Simulation summary

Q: What does RPA@PBEsol//r²SCAN+rVV10 give for H2O adsorbed on the fluorinated wurtzite ZnO(10-10) surface with a surface F density of 11.9 nm⁻² (undissociated, 0.75 molecules/nm²) (remark: not checked against measurements; the surface is metastable, as it has a lower form)?
A: The adsorption energy (negative if bound) is -0.62 eV.

Q: What does RPBE//rev-vdW-DF2 give for the conversion of adsorbed Al(CH3)3 and adsorbed RuCl2(CO)3 into adsorbed Al(CH3)3Cl and adsorbed RuCl(CO)3 on Al-terminated RuAl(100) (remark: no saddle, as the path falls straight to the products)?
A: The energy of the highest point on the proposed path relative to the reactants adsorbed separately is 0.24 eV.

Q: What does r²SCAN give for the interstitially H-doped Σ9 (221)[1-10] STGB in NiAl (structure type CsCl) (1.35 solute atoms/nm²) (remark: not checked against measurements; a lower structure may exist)?
A: The E_seg at the most stable site vs. the same site type in bulk NiAl (negative if bound) is -0.57 eV.

Q: What does harmonic transition-state theory on rev-vdW-DF2 give for the process MoO(NH2)Cl4(a) → MoO(HCl)(NH)Cl3(a) on a β-Mo2N(001) slab terminated by Mo/N (remark: this method missed its lab check on barriers)?
A: The log10 k_fwd (s⁻¹) at 200 °C is -3.7, the log10 k_fwd (s⁻¹) at 300 °C is -0.7, the log10 k_fwd (s⁻¹) at 400 °C is 1.5 and the log10(k_rev/s⁻¹) at 300 °C is 6.2.

Task: estimate the RPBE result for S substituting for Al at the coincidence interface of Al-terminated θ-CuAl2(001) with Ti(0001) (1 solute per 1.08 nm², 3:15 surface unit cell match, twist angle 15°, Ti strain 0.1% and -3.6%) (remark: the same calculation in r2SCAN missed its lab check; an idealized interface, with no sites tried inside the Ti; the partner has distorted; a lower, rearranged form isn't counted; the interface was relaxed in a higher electronic state; the conductor would break within itself first).
Answer: Rice-Wang change in work of separation per solute atom, solute on the CuAl2 fracture surface (negative if embrittling) -0.23 eV

Task: estimate the rev-vdW-DF2 result for the band of the N-H stretch of NH bonded to two Si (one mode per cell) at the reacting site before the step N-HfCl3* + NH3 → N-HfCl2(NH2)* + HCl (earlier: HfCl4 binds at N-H and loses Cl as HCl) on (0001) face of beta-Si3N4 carrying 6.0 NH2 sites and 6.0 NH sites per nm² (A_cell = 1.5 nm²) (remark: such values missed their lab check in r2SCAN+rVV10).
Answer: harmonic normal-mode frequency 3389 cm⁻¹

Task: estimate the r²SCAN result for an O atom (bonded to 2 In and 2 Ga; 3.04 Å from the defect) at interstitial H (charge +1; as a hydroxyl; nearest metals In at 2.6 Å, Zn at 2.7 Å, In at 2.7 Å, Ga at 2.7 Å and In at 2.8 Å) in amorphous 3:1:1 indium-gallium-zinc oxide (remark: such values missed their lab check; a learned potential made the glass).
Answer: nuclear quadrupole coupling constant C_Q of ¹⁷O -2.26 MHz and electric-field-gradient (EFG) asymmetry η 0.52

Q: What does LAK on r²SCAN geometries give for an O atom (neighbours Zn at 1.99 Å (which has 4 O), In at 2.06 Å (5 O), In at 2.18 Å (6 O); 2.84 Å from the defect) at an O vacancy holding one H (charge -1; as H on metal; the missing O was bonded to 2 In and 2 Zn; nearest metals Zn at 1.5 Å, In at 2.1 Å, In at 2.2 Å, Zn at 2.4 Å and In at 3.4 Å) in amorphous 2:1:1 indium-gallium-zinc oxide (remark: such values missed their lab check; a learned potential made the glass; it may ionize in a larger cell; metals trap two of the electrons, and in HSE06 such forms are almost never as stable as charge +1; the sign means little, as η is near 1)?
A: The nuclear quadrupole coupling constant C_Q of ¹⁷O is -4.99 MHz and the electric-field-gradient (EFG) asymmetry η is 0.94.

Q: What does RPBE//rev-vdW-DF2 give for decomposition of adsorbed Ni(CO)2 to adsorbed Ni(CO) and adsorbed CO on the Ni(111) surface?
A: The activation barrier relative to the adsorbed reactant is 0.18 eV.

Task: estimate the rev-vdW-DF2 result for solid W(C6H6)(CO)3 (molecular crystal, space group P21/m, 2 formula units per primitive cell) (remark: this method missed its lab check on differences between like compounds).
Answer: ZPE(gas) − ZPE(crystal) -4.4 kJ mol⁻¹

Q: What does HSE06 on r²SCAN geometries give for an H atom (neighbours Ga at 1.67 Å (which has 3 O), Ga at 1.88 Å (3 O); nearest O at 2.71 and 2.72 Å) at an O vacancy holding one H (charge 0; as H on metal; the missing O was bonded to 3 Ga; nearest metals Ga at 1.8 Å, Ga at 1.9 Å, Ga at 2.8 Å, Ga at 2.9 Å and Zn at 3.4 Å) in amorphous GaZnO_x (Ga/Zn = 5/1) (remark: not checked against measurements; a learned potential made the glass; the structure isn't a minimum in HSE06; this form is never the stable one in HSE06)?
A: The ¹H isotropic hyperfine coupling constant is 79 MHz, the ¹H hyperfine coupling tensor principal component (smallest in magnitude) is 71.0 MHz, the principal hyperfine parameter Aii of ¹H (second largest in magnitude) is 71.0 MHz and the ¹H A-tensor principal value (largest by absolute value) is 95.0 MHz.

Task: estimate the optB88-vdW//r²SCAN+rVV10 result for H2O adsorbed on a full inhibitor layer of benzotriazole (bound by benzotriazole → C6H4N3* + ½ H2; 4.7 per nm²) on bare Cu(111) (1.48 nm² cell) (remark: r2SCAN+rVV10 missed its lab check on layers' densities and losses; includes a rearrangement of the surface).
Answer: E_ads of the molecule (negative = bound) -0.37 eV

Task: estimate the HSE06//r²SCAN+rVV10 result for the reaction HCl(g) → Cl(surface) + 1/2 H2(g) on initially bare InP(110), after adsorbing 5.4 Cl per nm² (1.47 nm² cell) (remark: r2SCAN+rVV10 missed its lab check on metals; a rebuilt layer, which a real surface needn't reach).
Answer: mean ΔE_rxn from zero up to this coverage -0.75 eV

Q: What does transition-state theory on optB88-vdW//r²SCAN+rVV10 give for HfCl4 adsorbed on a full inhibitor layer of benzotriazole (bound by benzotriazole + OH* → C6H4N3* + H2O; 2.1 per nm²) on amorphous SiO2 with 4.1 OH per 100 Å² of surface (surface cell area 1.45 nm², p = 10 Pa) (remark: not checked against measurements; one patch of a glass that a learned potential made; the slab has a lower form; with estimated vibrations)?
A: The log10 of the equilibrium fractional coverage by the intact molecule at 250 °C, ignoring reactions is -1.8.

Q: What does HSE06 give for NbRh (Pmma) (relaxed using the r2SCAN functional, b the shortest axis and a the longest)?
A: The ballistic conductance per unit area across the (001) plane is 0.871 ×10¹⁵ S/m², the ballistic conductance per unit area across the (100) plane is 0.651 ×10¹⁵ S/m², the ballistic conductance per unit area across the (010) plane is 0.949 ×10¹⁵ S/m², the ballistic conductance per unit area across the (110) plane is 0.955 ×10¹⁵ S/m², the ballistic conductance per unit area across the (101) plane is 0.858 ×10¹⁵ S/m² and the ballistic conductance per unit area across the (011) plane is 1.00 ×10¹⁵ S/m².

Task: estimate the HSE06 + Boltzmann transport with a constant mean free path result for Ag2BiO3 (Pnna) (crystal structure from r²SCAN, cell edges a, b, c in order of increasing length) (remark: the same calculation in r2SCAN missed its lab check; its Fermi surface is small, so slight doping could change this greatly; so anisotropic that a polycrystal's value can lie far from the mean).
Answer: single-band carrier concentration at 295 K from the absolute value of the mean RH 0.0317 ×10²² cm⁻³ and μH/λ at 295 K (mean free path λ in nm) 8.46 cm2/V·s

Task: estimate the rev-vdW-DF2 result for the amidinate species RhO(Me-amd) adsorbed on a (111)-oriented rhodium surface (Me-amd: N,N'-dimethylacetamidinate).
Answer: net QTAIM charge on the adsorbate -0.75 e, adsorbate-induced work function change, one adsorbate per 1.01 nm² -1.28 eV and top harmonic vibrational frequency of the adsorbed species 3024 cm⁻¹

Q: What does ωB97X-D3(BJ) give for gaseous ScOF⁺ (doublet, cation of: fluorooxoscandium)?
A: The internuclear separation R(Sc–O) is 1.852 Å, the internuclear separation R(Sc–F) is 1.761 Å and the angle F-Sc-O is 112 degrees.

Q: What does ωB97M(2)//PBE0-D3(BJ) give for the gas-phase reaction SiH3(NiPr2) → SiH2(NiPr2) + H?
A: The ΔH_diss(298 K) of the bond is 373.3 kJ mol⁻¹.

Task: estimate the HSE06 result for a defect pair of a hydrogen interstitial defect and a native oxygen interstitial (H_i–O_i) in bixbyite indium sesquioxide (lowest-energy configuration for each charge state) (remark: not checked against measurements).
Answer: variation in defect formation energy with Fermi level at the top of the valence band, charge state +1, isotropic volume change of -1.5% 189 meV, variation in defect formation energy with Fermi level at the top of the valence band, charge state +1, isotropic volume change of +1.5% -183 meV, formation energy shift for q = +1 at EF = EV under -2% in-plane biaxial strain on (001), energetically preferred orientation 187 meV, formation energy shift for q = +1 at EF = EV under +2% in-plane biaxial strain on (001), energetically preferred orientation -310 meV, change in defect formation energy at -1% strain under uniaxial stress along [110] for charge state +1, most favorable orientation, Fermi level at the VBM 27 meV and change in defect formation energy at +1% strain under uniaxial stress along [110] for charge state +1, most favorable orientation, Fermi level at the VBM -62 meV

Task: estimate the one-shot HSE06 on r²SCAN+rVV10 orbitals and geometries result for an antipolar o-ZrO2 (100) film (Pbca, freestanding, 12 cation layers thick) (Miller indices referred to a 10.1 × 5.3 × 5.1 Å cell, clean surface) (remark: not checked against measurements; the k-mesh can miss a band edge).
Answer: mean electron affinity χ of the two faces, referenced to the bulk conduction band minimum 2.90 eV

Q: What does PBE0-D3(BJ) give for gaseous Fe(CO)4(NCMe) (NCMe: acetonitrile)?
A: The μ is 6.94 D, the orbital energy of the HOMO is -6.22 eV, the computed ΔE_HOMO-LUMO is 5.34 eV, the zero-point vibrational energy (ZPVE) is 215.3 kJ mol⁻¹, the S°_298 is 483 J/(mol K) and the harmonic wavenumber of the strongest infrared band is 2072 cm⁻¹.

Task: estimate the r²SCAN result for Er-doped polar orthorhombic ZrO2 (Pca2₁) with Er on 6.25% of cation sites and charge-compensating vacancies on 1.56% of O sites ((111) film, +2% biaxial strain, one Zr30Er2O63 SQS) (remark: not checked against measurements).
Answer: orientationally averaged static dielectric constant, clamped cell 30.4, static dielectric constant normal to the film at fixed strain 29.3, ⟨ε∞⟩ 4.94, static dielectric tensor component ε11 at fixed strain, with 1 along the long axis a 22.6, constant-strain static dielectric constant, b-axis component 31.6 and static dielectric constant along the polar c axis at fixed strain 36.9

Q: What does transition-state theory on ωB97M-V//PBE0-D3(BJ) give for the gas-phase reaction Ga(OEt)3 → Ga(OH)(OEt)2 + C2H4 (remark: not checked against measurements)?
A: The log10(k∞/s⁻¹) at 200 °C is -14.6, the log10(k∞/s⁻¹) at 300 °C is -9.5 and the log10(k∞/s⁻¹) at 400 °C is -6.0.

Q: What does LAK on r²SCAN geometries give for an O atom (bonded to 1 In, 1 Ga and 1 Zn; 3.58 Å from the defect) at interstitial H (charge -1; as a hydroxyl; nearest metals Ga at 2.4 Å, Zn at 2.5 Å, Zn at 2.5 Å, In at 2.6 Å and In at 3.1 Å) in low-density a-InGaZnO4 model with ρ = 5.24 g·cm⁻³ (remark: such values missed their lab check; a learned potential made the glass; metals trap two of the electrons, and in HSE06 such forms are almost never as stable as charge +1; includes a lasting rearrangement of the glass)?
A: The nuclear quadrupole coupling constant C_Q of ¹⁷O is 3.50 MHz.

Task: estimate the PBE0-D3(BJ)//ωB97X-D3(BJ) result for the reaction CoH(CO)(g) + e⁻ → CoH⁻(g) + CO⁺(g) + e⁻ (remark: not checked against measurements; the double hybrid and the other functionals disagree; a ground state's spin is unsure).
Answer: minimum energy thermochemically required for the reaction at 0 K 14.91 eV

Task: estimate the optB88-vdW//rev-vdW-DF2 result for an adlayer of CH on Mo(321) (1.11 nm² cell) (remark: the surface itself rearranges).
Answer: average formation energy per adsorbed species at 9.0 per square nanometre, relative to CH4 and H2 in the gas phase 0.50 eV, average formation energy per adsorbed species at 10.8 per square nanometre, relative to CH4 and H2 in the gas phase 0.52 eV and average formation energy per adsorbed species at 12.6 per square nanometre, relative to CH4 and H2 in the gas phase 0.81 eV

Task: estimate the TASK result for interstitial H in the Si4O5N2/Si(001) interface region (2.4 Å on the Si side of interface 1, coordinated by 2 Si at charge +1 and by 1 Si at charge -1) (remark: one site in one model; shallow levels aren't counted; its depth differs with its charge).
Answer: energetically favored charge state with EF at the VBM of silicon 1 e and stable charge state with the Fermi level at the conduction band minimum of Si -1 e

Q: What does RPBE//rev-vdW-DF2 give for the reaction Ru(Me-amd)2* + O* → Ru(Me-amd)* + CH3NC(CH3)(O)NCH3* on Ru(10-15) (Me-amd: N,N'-dimethylacetamidinate) (remark: the saddle is only one stage's, and another may be higher; the barrier may be too low, as DFT didn't follow the whole path; the barrier may be far too high, as the path may not begin at the reactant's lowest pose; DFT didn't follow the whole path)?
A: The reaction barrier referenced to the separately adsorbed reactants is 2.20 eV.

Task: estimate the r²SCAN result for wurtzite GaN with Zn on 16.7% of the cation sites and Si on 16.7% of the cation sites (stress-free, one quasi-random Ga32Zn8Si8N48 cell, lowest unconstrained path found for polarization reversal in 48 formula units) (remark: not checked against measurements).
Answer: transition-state energy for polarization switching, relative to the initial polar state 108.5 meV per formula unit

Q: What does PBE0-D3(BJ) give for the gas-phase reaction Zr(NMe2)3(NEt2) → Zr(NMe2)2(NEt2) + NMe2 (remark: not checked against measurements)?
A: The ΔH_diss(298 K) of the bond is 356.3 kJ mol⁻¹ and the ΔS_rxn at 298 K and 1 bar is 193 J/(mol K).

Q: What does RPBE on rescaled r²SCAN geometries give for the bound H–vacancy pair, with the vacancy on the Ti site, in RuTi (Pm-3m) (H coordinated by 2 Ru and 2 Ti, vacancy formation energy included, H referenced to H2 gas and removed Ti to elemental Ti) (remark: not checked against measurements; it has a very soft mode at the vacancy, so its vibrations are rough)?
A: The solution energy including r2SCAN zero-point energy is 3.17 eV.